{"formula": "TaZrSi", "sg": "No. 62", "xc": "r²SCAN", "main component V_zz of the EFG tensor at Zr [×10²¹ V/m²]": 1.61, "asymmetry parameter of the electric field gradient at Zr": 0.10, "magnitude of C_Q(Zr) [MHz]": 6.85, "highest pure quadrupole resonance frequency of zirconium [MHz]": 2.05, "main component V_zz of the EFG tensor at Ta [×10²¹ V/m²]": -9.09, "asymmetry parameter of the electric field gradient at Ta": 0.54}
{"formula": "Ag5Zr", "sg": "No. 12", "xc": "r²SCAN", "d_NN(Ag–Ag) [Å]": 2.87, "Zr–Ag nearest-neighbor distance [Å]": 2.92}
{"formula": "K2CaMg5Si8O24H2", "sg": "No. 5", "xc": "r²SCAN", "mean atomic volume [Å³ per atom]": 11.2}
{"formula": "SrCoGa", "sg": "P4/nmm", "xc": "r2SCAN+rVV10", "Bader partial charge averaged over Sr sites [e]": 1.24, "Bader partial charge averaged over Co sites [e]": -0.39, "Bader partial charge averaged over Ga sites [e]": -0.85}